Simulation summary

We ran r2SCAN on a Zn atom (bonded to 4 O; 2.46 Å from the defect) at interstitial H (charge -1; as H on metal; nearest metals Ga at 1.5 Å, In at 2.3 Å, Zn at 2.5 Å, Zn at 2.5 Å and Zn at 3.1 Å) in a-InGaZnO (In:Ga:Zn = 1:1:4) (remark: not checked against measurements; a learned potential made the glass; usually not the lowest form at this charge; includes a lasting rearrangement of the glass; without the cell's charged background, about 0.2 eV higher per unit of positive charge; with the core hole its sign may differ) and found that its Zn 1s binding energy shift without final-state effects, relative to the Zn average in the defect-free film is 0.23 eV and its initial-state contribution to the Zn 1s binding energy shift, referenced to the same atom with no defect present is -0.08 eV.
When gaseous SiEt(OMe) (name: ethyl(methoxo)silicon) is calculated with B2GP-PLYP-D3(BJ)//ωB97X-D3(BJ) (remark: not checked against measurements), the VIE is 8.09 eV, the adiabatic IP is 7.63 eV, the electron affinity E(optimized neutral) − E(optimized anion) is 0.14 eV and the first VDE of the corresponding monoanion is 0.31 eV.
We ran HSE06-D3//r2SCAN+rVV10 on clean p(2×2) Ge(100) with tilted (buckled) surface dimers and adsorbed WCl5 (undissociated, 0.78 molecules/nm²) (remark: the same calculation in r2SCAN+rVV10 missed its lab check; the gap nearly closes, so it's sensitive to the cell and method) and found that its adsorption energy (negative if bound) is -2.44 eV.
We ran optB88-vdW//rev-vdW-DF2 on the reaction CH3CHOH* → CH3CHO* + H* on Cu(111) (remark: the same calculation in rev-vdW-DF2 missed its lab check) and found that its energy barrier for the surface reaction from the adsorbed initial state is 0.69 eV.
When a chromium atom occupying a silicon lattice site (CrSi) in alpha-Si3N4 (Wyckoff 6c, CN = 4 (N), d_avg = 1.74 Å, growth conditions minimizing the formation energy, with μ_Cr − μ_Cr(element) = -0.72 eV and μ_Si − μ_Si(element) = -1.6 eV) is calculated with r2SCAN with HSE06 band edges (remark: not checked against measurements), the defect formation energy ΔHD,q (q = +2, EF = EV) is 0.68 eV, the defect formation energy ΔHD,q (q = +1, EF = EV) is 0.77 eV, the defect formation energy ΔHD,q (q = 0, EF = EV) is 1.66 eV, the defect formation energy ΔHD,q (q = -1, EF = EV) is 5.05 eV and the defect formation energy E^f for a mid-gap Fermi level is 1.66 eV.
We ran LAK on r2SCAN geometries on an O atom (bonded to 1 In, 1 Ga and 2 Zn; 3.18 Å from the defect) at an O vacancy holding two H (charge +2; as one H on metal and a hydroxyl; the missing O was bonded to 1 In, 2 Ga and 1 Zn; nearest metals Zn at 1.8 Å, In at 2.0 Å, Ga at 2.4 Å, Ga at 2.8 Å and Ga at 3.2 Å) in a-InGaZnO (In:Ga:Zn = 1:2:1) (remark: such values missed their lab check; a learned potential made the glass; includes a lasting rearrangement of the glass) and found that its ¹⁷O quadrupolar coupling constant C_Q is 2.40 MHz.
We ran DD-PBE0 on O interstitial in amorphous In-Zn-O (In:Zn = 1:5) (at a site where it rests at charge 0 as a peroxide ion, with O bonded to Zn at 2.05 Å, In at 2.39 Å, and O bonded to Zn at 2.03 Å, Zn at 2.22 Å, Fermi level at the conduction band minimum, against ½O2) (remark: a learned potential made the glass; not checked against measurements, and a related check on crystals missed; a single hole may be bound too weakly; one site in one model) and found that its formation energy in charge state -1 is 0.24 eV.
When the gas-phase ion-pair formation e⁻ + SnF2I → SnFI⁺ + F⁻ + e⁻ is calculated with PBE0-D3(BJ)//ωB97X-D3(BJ) (remark: not checked against measurements), the thermochemical threshold Eth(0 K) is 8.89 eV.
When an ordered monolayer of the phosphonic acid C4H11O3P (R-PO(OH)2 → RPO3H* + ½ H2, R = butyl) on bare (111)-oriented gold surface (molecules packed at 4.58 per nm², 1 to a cell) is calculated with rev-vdW-DF2 (remark: not checked against measurements; without the herringbone reconstruction), the SAM formation energy per molecule vs the unfunctionalized surface and gas-phase precursor (negative if exothermic) is -0.69 eV, the SAM formation energy per area vs the unfunctionalized surface and gas-phase precursor (favorable when negative) is -3.2 eV/nm² and the work function of the unfunctionalized surface is 5.44 eV.
When gaseous RuBr2(CO)⁻ (doublet, anion of: dibromo(carbonyl)ruthenium) is calculated with ωB97X-D3(BJ), the Ru Hirshfeld charge is 0.10 e, the Hirshfeld charge per Br atom is -0.41 e, the net Hirshfeld charge on coordinated CO is -0.27 e, the Hirshfeld spin population on the Ru atom is 0.94, the per-atom Br Hirshfeld spin population is 0.06 and the Hirshfeld spin population on the carbonyl ligand is -0.05.
When the gas-phase reaction Mo(CO)5 + SiH3NHSiH3 → MoH(N(SiH3)2)(CO)5 (second reactant: a molecular model of an imide bridge; surface modeled: silicon nitride) is calculated with PW6B95-D3(BJ)//ωB97X-D3(BJ) (remark: not checked against measurements; the product's new H bridges the metal and a ligand's carbon), the ΔrH(298 K) is 55.7 kJ/mol.
We ran rev-vdW-DF2 on one Zn atom in Mo(111) (substitutional site, top surface layer) and found that its z(Zn) − z(top atoms of clean surface) is 0.16 Å, its deviation of the zinc atom from the regular lattice position is 0.16 Å, its distance between Zn and the closest Mo atom is 2.63 Å, its Bader charge of the zinc atom is -0.15 e and its maximal displacement magnitude among host atoms is 0.07 Å.
When an aluminum self-interstitial (Al_i) in PtAl2 (space group Fm-3m, #225) is calculated with PBEsol + dilute-defect thermodynamics (remark: not checked against measurements), the low-temperature effective formation energy at exact stoichiometry is 0.40 eV.
When LiGe (space group I41/a, #88) (cell and coordinates from the r²SCAN meta-GGA) is calculated with PBEsol, the product of bulk resistivity and electron mean free path for current along a, with constant mean free path is 72.8 ×10⁻¹⁶ Ω m², the resistivity–mean free path product for transport along c, constant-λ approximation is 76.9 ×10⁻¹⁶ Ω m² and the resistivity × mean free path (constant MFP, based on direction-averaged conductivity) is 74.1 ×10⁻¹⁶ Ω m².
We ran PBE0-D3(BJ)/SMD//B3LYP-D4 on the Si–Ge oxidation reaction between HO2⁻ and the SiH(GeH3)(SiH3)–GeH3 molecular cluster model of SiGe in aqueous solution (3 additional explicit water molecules, 1 M etchant, stepwise oxidation) (remark: this method missed its lab check) and found that its complexation free energy at 25 °C (reactant complex minus separated reactants) is 17.7 kJ/mol, its ΔG of TS1 for Si-O bond formation at 25 °C with respect to the separate reactants is 42.4 kJ/mol, its ΔGIM relative to the sum of the isolated reactants (adduct intermediate, T = 25 °C) is 23.0 kJ/mol, its relative free energy ΔG of transition state 2 (Ge–O formation with rupture of Si–Ge and O–O) at 25 °C with the separated reactants taken as zero is 47.4 kJ/mol and its Gibbs energy ΔG of the post-reactive complex relative to the reactants at infinite separation (25 °C) is -387.7 kJ/mol.
We ran harmonic transition-state theory on optB88-vdW//rev-vdW-DF2 on the reaction Ni(tmeda)Cl2* + BH2* → Ni(tmeda)Cl* + BH2Cl* on Ni(111) (tmeda: tetramethylethylenediamine) (remark: the same calculation in rev-vdW-DF2 missed its lab check on barriers; the path may rise further; the barrier may be far too high, as the path may not begin at the reactant's lowest pose; only an estimate, as no saddle converged) and found that its base-10 logarithm of the per-site forward rate constant in s⁻¹ at 200 °C and unit coverages is 8.9, its base-10 logarithm of the per-site forward rate constant in s⁻¹ at 300 °C and unit coverages is 9.5, its base-10 logarithm of the per-site forward rate constant in s⁻¹ at 400 °C and unit coverages is 9.9 and its log10(k_rev/s⁻¹) at 300 °C, per site at unit coverages is 3.9.
When the phosphorus interstitial (P_i) in TiSi2 (space group Fddd, #70) (another low site, P takes a site of Si and pushes that atom out, P next to 5 Si and 5 Ti, host Si displaced off the lattice sites, 0.21 Å from the nearest ideal Si site) is calculated with RPBE on rescaled r2SCAN geometries (remark: not checked against measurements; a lower, broken-up form of the interstitial isn't counted), the relative energy (above r2SCAN's most stable site, which has P next to 4 Si and 4 Ti, host Si displaced off the lattice sites; without zero-point energy) is -0.01 eV.
When Ni dissolved in Zr (space group P63/mmc, #194) is calculated with r2SCAN (remark: this method missed its lab check on differences between solutes), the activation energy for vacancy-mediated diffusion at equilibrium, referenced to the most stable site is 2.88 eV.
We ran harmonic transition-state theory on rev-vdW-DF2 on the reaction Sc(Me-amd)* + H* → Sc* + HMe-amd* on Al/Sc-terminated Al3Sc(111) (HMe-amd: N,N'-dimethylacetamidine, Me-amd: N,N'-dimethylacetamidinate) (remark: this method missed its lab check on barriers; the saddle is only one stage's, and another may be higher; the barrier may be too low, as DFT didn't follow the whole path; DFT didn't follow the whole path) and found that its base-10 logarithm of the per-site forward rate constant in s⁻¹ at 200 °C and unit coverages is -14.9, its base-10 logarithm of the per-site forward rate constant in s⁻¹ at 300 °C and unit coverages is -10.3, its base-10 logarithm of the per-site forward rate constant in s⁻¹ at 400 °C and unit coverages is -7.1 and its log10(k_rev/s⁻¹) at 300 °C, per site at unit coverages is 6.6.
We ran rev-vdW-DF2 on a van der Waals stack of 3 MoS2 monolayers in an AbA–CaC–AbA arrangement (site letters run upward, cations lowercase and anions uppercase, doped between two symmetric gate electrodes, Fermi statistics at 300 K, nuclei fixed) (remark: not checked against measurements) and found that its layer-resolved hole fraction (layer 1 from the bottom, nh = 3×10¹³ cm⁻²) is 0.25, its layer-resolved hole fraction (layer 2 from the bottom, nh = 3×10¹³ cm⁻²) is 0.50, its layer-resolved hole fraction (layer 3 from the bottom, nh = 3×10¹³ cm⁻²) is 0.25, its layer-resolved hole fraction (layer 1 from the bottom, nh = 1×10¹³ cm⁻²) is 0.23, its layer-resolved hole fraction (layer 2 from the bottom, nh = 1×10¹³ cm⁻²) is 0.54 and its layer-resolved hole fraction (layer 3 from the bottom, nh = 1×10¹³ cm⁻²) is 0.23.
When the etch step Cl(g) → Cl (on its neighbour Si), with none of the surface's bonds parted (the first reaction of Cl• near the Si-Si back bond of (*Si)2SiCl2; once the site has reacted with 1 HCl) on Si(100)-(2×1):H with one H on each dimer atom (1.18 nm² surface cell) is calculated with r2SCAN+rVV10 (remark: this method missed its lab check on barriers; a barrierless path may exist; a structure isn't fully relaxed; another bond may react more easily; its electronic state is in doubt; semilocal DFT tends to lower or remove radicals' barriers; the etchant has already bound at the start; the saddle covers only part of the step; the saddle may be that of another motion), the barrier height for the reverse reaction is 0.15 eV.
We ran HSE06-D3(BJ)//r2SCAN+rVV10 on the etch reaction ZrF4(s) + C2H6(g) → ZrF3(C2H5)(g) + HF(g) of ZrF4 bulk (space group C2/c) (remark: only r2SCAN+rVV10 has a lab check's verdict) and found that its overall energy of reaction per atom etched is 4.61 eV.
We ran rev-vdW-DF2 on Si2H6* → 2 SiH3* on Si-terminated NiSi2(111) (remark: a lower path, on which other bonds change too, may exist) and found that its silicon–silicon distance in the transition structure (bond being broken) is 2.61 Å, its modulus of the imaginary harmonic frequency of the transition structure on a rigid slab is 171 1/cm, its net Bader charge of the adsorbate at the transition state is 0.04 e and its zero-point energy contribution to the forward activation barrier is -0.05 eV.
When an extra Mg atom in amorphous Ti42Si8N50 (relaxed from the largest voids, mean over sites) is calculated with RPBE on r2SCAN geometries (remark: not checked against measurements; a learned potential made the glass), the solution energy relative to bulk Mg is -0.27 eV.
We ran scalar-relativistic r2SCAN on a two-atom system of uncharged He and Ga in free space (lowest-energy electronic solution found, classical scattering integral over the repulsive part of the pair potential, energy as ECM) (remark: not checked against measurements) and found that its σMT(E = 100 eV) is 1.30 Å², its σMT(E = 300 eV) is 0.609 Å², its σMT(E = 1000 eV) is 0.234 Å² and its σMT(E = 3000 eV) is 0.0851 Å².
We ran RPBE//rev-vdW-DF2 on CH3C(CH)OH on Co/Si-terminated CoSi2(110) (remark: the same calculation in rev-vdW-DF2 missed its lab check) and found that its E_form (ref. CH4(g), H2O(g), H2(g)) is 3.60 eV.
We ran LAK on r2SCAN geometries on a Ga atom (neighbours O at 1.83, 1.85 and 1.91 Å; H at 1.62 Å; nearest metal Ga at 2.86 Å; 1.62 Å from the defect) at an O vacancy holding one H (charge 0; as H on metal; the missing O was bonded to 1 In and 3 Ga; nearest metals Ga at 1.7 Å, In at 2.2 Å, Ga at 2.3 Å, Ga at 2.4 Å and Ga at 3.0 Å) in amorphous In-Ga-Zn oxide (In:Ga:Zn = 1:3:2) (remark: a learned potential made the glass; this form is never the stable one in HSE06) and found that its spin-up minus spin-down s-electron count in the atomic PAW sphere is 0.011 electrons, its p-orbital spin population in the atom's PAW sphere is 0.024 electrons and its net spin of d character in the atom's projector augmented-wave sphere is 0.004 electrons.
We ran PBE0-D3(BJ)//ωB97X-D3(BJ) on the gas-phase dissociative ionization e⁻ + LaH(vinyl)2 → LaH(vinyl)⁺ + C2H3 + 2 e⁻ (remark: not checked against measurements) and found that its thermochemical threshold Eth(0 K) is 8.46 eV.
When a two-atom system of uncharged N and Ne in free space (lowest-lying state found, measured from the free-atom dissociation limit) is calculated with scalar-relativistic CCSD(T) (remark: not checked against measurements), the interaction energy at a separation of 0.7 Å is 61.97 eV, the interaction energy at a separation of 0.8 Å is 36.60 eV, the interaction energy at a separation of 0.9 Å is 22.80 eV, the interaction energy at a separation of 1 Å is 15.09 eV, the interaction energy at a separation of 1.1 Å is 10.63 eV and the interaction energy at a separation of 1.2 Å is 7.931 eV.
We ran HSE06 on vacancy–substitutional complex V_Se–Zr_W in a freestanding 2H-WSe2 sheet (remark: such sites, shapes and spins missed their lab check) and found that its Zr Bader charge, charge state -1 is 1.71 e, its net spin polarization N_↑ − N_↓ in the -2 charge state is 0.0 Bohr magnetons, its Zr–Se bond length to the nearest neighbor (q = -2) is 2.63 Å and its Zr Bader charge, charge state -2 is 1.72 e.
When molybdenum-doped tetragonal HfO2 (P42/nmc), 12.5% of cation sites occupied by Mo, with compensating vacancies on 6.25% of cation sites (zero pressure, one Hf26Mo4O64 SQS) is calculated with r2SCAN+rVV10 (remark: the tetragonal cell is distorted, and is tetragonal only on average), the average effective coordination number of Mo is 4.8, the average bond length of Mo is 1.848 Å, the average effective coordination number of Hf is 6.7, the average bond length of Hf is 2.132 Å, the average effective coordination number of O is 2.9 and the average bond length of O is 2.070 Å.
We ran RPBE//rev-vdW-DF2 on NbI3 adsorbed on the (10-12) facet of NbSi2 with Si as the terminating layer (remark: the same calculation in rev-vdW-DF2 missed its lab check; the surface itself rearranges) and found that its adsorption energy E_ads (negative = bound) is -3.46 eV and its formation energy E_f with respect to solid niobium and gaseous HI and H2 is -4.03 eV.